r²SCAN gives Mo2ReAlSi5 [I4mm] an elastic shear modulus of 186.2 GPa and a Young's modulus (Y) of 436 GPa.